First-principles data

Compound; Symmetry; System; Functional; Remark; Result
wurtzite MgTe; -; Ru_Mg center, 1 out of 18; AM05; -; "total magnetization of the cell 1.998 μ_B; maximum spin magnetic moment on a single atom 1.327 μ_B"
orthorhombic Mn2CaNAs; Cmcm; Vac_N⁰ center, relative to the pure elements, supercell of 30 atoms; r2SCAN+rVV10; doubtful: it includes the strain energy of another functional's geometry; E_form 3.20 eV
hexagonal Cu3Au; P63/mmc; Ni_Cu center, 1 out of 18; BEEF-vdW; doubtful: it includes the strain energy of another functional's geometry; energy of substitution 0.09 eV
monoclinic TiZrS2Se2; P2/m; isolated sheet, layer number N = 1; LDA; -; D(E) averaged from about 0.2 eV below to about 0.2 eV above E_F 0.137 states/eV per atom
NiCu2Al2; R3m; Sn substituting for Al (next to 6 Al and 6 Cu), 1 in 14; r2SCAN+rVV10; -; D(E) averaged from about 0.4 eV below to about 0.4 eV above E_F 0.466 states/eV per atom
trigonal YSr2S3; P-3m1; Vac_S⁰ center (next to 6 Sr), supercell of 24 atoms; r²SCAN; -; "mean radial displacement of the defect's first coordination shell (positive outward) -0.004 Å; maximum host-atom displacement 0.018 Å"
rhombohedral Ba2NCl; R-3m; S_Cl center, 1 out of 7; HSE06; -; "theoretical max. energy gap near E_F 1.735 eV; theoretical highest occupied to lowest unoccupied eigenvalue gap 0.000 eV; total magnetization of the cell 0.999 μ_B; maximum spin magnetic moment on a single atom 0.122 μ_B"
monoclinic Mo5S3Se7; Cm; -; HSE06+D3(BJ); -; "theoretical max. energy gap near E_F 1.446 eV; theoretical highest occupied to lowest unoccupied eigenvalue gap 1.446 eV"
PbCd2SeTe2; Cm; (010) surface, 6.8 Å film; HSE06; -; "mean distance to the closest neighbouring atom 2.754 Å; film thickness (nucleus to nucleus) 5.124 Å; shortest interatomic contact 2.622 Å"
Ni4ZnAl; C2/m; -; HSE06; -; D(E) averaged from about 0.2 eV below to about 0.2 eV above E_F 0.404 states/eV per atom
rhombohedral SnSb3; R-3m; (10-11) slab, t_film = 12.3 Å; r2SCAN+SOC; -; theoretical band gap 0.00 eV
triclinic W2La2O9; -; Cd_La center (site 2 of 2), 1 out of 4; TPSS; doubtful: it includes the strain energy of another functional's geometry; energy of substitution 8.93 eV
YbNi; -; (010) surface slab, approximately 10 Å thick, with Pt on the outermost Ni sites; r²SCAN; 4f moments left out; net magnetization 0.00 μB/atom
tetragonal Zn4PtMg5; P4/mmm; Al_Mg center (next to 6 Mg and 8 Zn), 1 out of 20; r2SCAN+SOC; doubtful; D(E) averaged from about 0.4 eV below to about 0.4 eV above E_F 0.276 states/eV per atom
orthorhombic AlInN2; Pmn21; N_i⁰ center, relative to the pure elements, supercell of 32 atoms; SOGGA11; doubtful: it includes the strain energy of another functional's geometry; E_form 4.71 eV
Cu2CdGeSe2Te2; C2; Si substituting for Ge, 1 in 4; PET-OMAD-S (machine-learned potential); -; energy of substitution -0.16 eV
tetragonal CuPd2Fe; P4/mmm; (110) slab, t_film = 3.8 Å; HSE06; -; net magnetization 0.99 μB/atom
rhombohedral AlGa6N3P4; R3m; Vac_P⁰ center (site 1 of 4), supercell of 42 atoms; r²SCAN; -; "mean radial displacement of the defect's first coordination shell (positive outward) -0.189 Å; maximum host-atom displacement 0.323 Å"
orthorhombic WV3O8; Immm; -; r2SCAN-L; doubtful: it includes the strain energy of another functional's geometry; energy of mixing ΔE_mix (reference states: VO2 and WO2, both in space group P42/mnm) -70.05 meV/atom
hexagonal Zn2CoLa6; P-62m; Al_Zn center, 1 out of 6; PBEsol; -; D(E) averaged from about 0.4 eV below to about 0.4 eV above E_F 1.161 states/eV per atom
monoclinic Al3Ga2Zn2; C2/m; (100) slab, t_film = 5.7 Å; r²SCAN; -; vacuum work function 4.25 eV
CoTeS; -; P_S center in a sheet, 1 out of 12; PBEsol; doubtful; energy of substitution 0.54 eV
tetragonal Ga3ZnCa; I-4m2; -; LDA; doubtful: it includes the strain energy of another functional's geometry; E_f -0.41 eV/atom
rhombohedral CsO3Br; R3m; (11-20) slab, t_film = 9.7 Å; HISS+SOC; -; VBM depth below vacuum 7.99 eV
TiMo2VS8; P3m1; Sc substituting for Mo (site 1 of 2), 1 in 6; r²SCAN; doubtful: it includes the strain energy of another functional's geometry; energy of substitution -0.17 eV
monoclinic Al2Ga2NP3; Pm; Si_Al center (site 1 of 4), 1 out of 8; PET-OMAD-S+D3(BJ) (machine-learned potential); -; energy of substitution -0.04 eV
CdZnIn4O8; C2/m; -; DD-RSH-CAM; -; "theoretical max. energy gap near E_F 2.865 eV; theoretical highest occupied to lowest unoccupied eigenvalue gap 2.865 eV"
NaCaP; F-43m; (110) surface, 4.7 Å film; HSE06; -; VBM depth below vacuum 4.00 eV
orthorhombic Ga4Zn3Mg2; Fmmm; Cu_Ga center, 1 out of 16; r²SCAN; -; "unit cell dimension a 5.155 Å; unit-cell parameter b 8.559 Å; c 13.80 Å; ⟨d_NN⟩ (dopant site, 13-fold coordination) 2.916 Å; relative variation of the volume per atom -1.523 %"
PtCoGe; -; (010) film, about 9 Å thick (on the ordered crystal's own axes), with Ru for the outermost Co; PBEsol; -; vacuum work function 4.95 eV
V2Pd; P4/nmm; -; PBEsol; -; atomic volume 13.5 Å^3/atom
orthorhombic SnSi7C2Ge6; Imm2; Si_Ge⁰ center (site 1 of 3), relative to the pure elements, supercell of 32 atoms; BEEF-vdW; doubtful: it includes the strain energy of another functional's geometry; E_form -0.20 eV